First-principles data

3R-WS2(0001) surface in R3m, S-terminated, with W beneath, from the bulk band edges; HSE06 hybrid DFT; EA: 3.79 eV
Mg2Al2Se5(0001) surface in P-3m1, Se-terminated, with Al beneath, from the bulk band edges; HSE06 hybrid DFT; ionisation energy: 5.42 eV